Q: What does DD-PBE0 on HSE06 geometries give for the point defect W(i) in gallium mononitride (charge +2, spin 1, about Cs symmetry, nucleus: Ga with 4 N at 1.89 to 2.05 Å and 1 Ga at 2.62 Å, 3.25 Å from the atom with the most spin, mean of 2 alike) (remark: the isotropic part lacks core polarization)?
A: The isotropic hf interaction constant a of ⁶⁹Ga is 34.1 MHz and the b(⁶⁹Ga) (axial hf term, A∥ = a + 2b) is 1.60 MHz.

Task: estimate the r2SCAN on HSE06 geometries result for the (Ge(Ga)–Mg(Ga)) defect complex in β-gallium sesquioxide (charge +1, spin 1/2, on the Ga site with 4 O at a mean 1.84 Å and the Ga site with 6 O at a mean 2.00 Å, about C1 symmetry, nucleus: Ga with 4 O at 1.82 to 1.91 Å, 3.25 Å from the atom with the most spin) (remark: the isotropic part lacks core polarization; in a test radical the isotropic part was over 25% off the all-electron value).
Answer: isotropic hf interaction constant a of ⁶⁹Ga -43.0 MHz and b(⁶⁹Ga) (axial hf term, A∥ = a + 2b) 0.80 MHz